First-principles data

Crystal; Symmetry; Case; Functional; Result
RbSnSb; R3m; 121Sb Mössbauer spectroscopy; r2SCAN+rVV10; "isomer shift against InSb (Sb) -0.27 mm/s; quadrupole coupling (Sb) 5.88 mm/s; field gradient Vzz (Sb) -13.4 ×10²¹ V/m²; field gradient's asymmetry (Sb) 0.00"
Ti₆SiBi₂; P-62m; -; DFT (r2SCAN); "elastic constant (C11) 171 GPa; elastic constant (C12) 72.6 GPa; elastic constant (C13) 78.0 GPa; elastic constant (C33) 168 GPa; elastic constant (C44) 63.8 GPa"